Simulation summary

Crystal; Space group; Theory; CBM effective mass [mₑ]
Na3Fe2Se4; Pnma; r2SCAN; 8.10
GeMg6Pb2; Immm; r2SCAN; 0.30
LiMoO6Sr3; C2/c; r²SCAN+U; 1.70
Br6CsNaPt; P312; r²SCAN+rVV10; 5.50